amorphous In56Sn20Mg19Si5 oxide by r2SCAN (remark: a learned potential made the glass) → total dielectric constant (electronic + ionic) 14.8
glassy HfLaZrOx (Hf:La:Zr = 61:31:8) by r2SCAN (remark: a learned potential made the glass) → total dielectric constant (electronic + ionic) 22.0
glassy HfTaZrOx (Hf:Ta:Zr = 57:37:6) by r2SCAN (remark: a learned potential made the glass) → total dielectric constant (electronic + ionic) 17.5
glassy SiNaCaOx (Si:Na:Ca = 62:31:7) by r2SCAN (remark: a learned potential made the glass) → total dielectric constant (electronic + ionic) 5.69
glassy Si-Ca-O-N (cation ratio Si:Ca = 87:13, N/(N+O) = 0.43) by r2SCAN (remark: a learned potential made the glass) → total dielectric constant (electronic + ionic) 6.91
glassy Zr-Al-Hf-O-N (cation ratio Zr:Al:Hf = 48:31:21, N/(N+O) = 0.29) by r2SCAN (remark: a learned potential made the glass) → total dielectric constant (electronic + ionic) 22.1
glassy Ge–Sb–Te–S (16 at.% Ge, 19 at.% Sb, 22 at.% Te and 43 at.% S) by r2SCAN (remark: a learned potential made the glass) → total dielectric constant (electronic + ionic) 16.9
glassy AlZnBOx (Al:Zn:B = 39:38:23) by r2SCAN (remark: a learned potential made the glass) → total dielectric constant (electronic + ionic) 8.56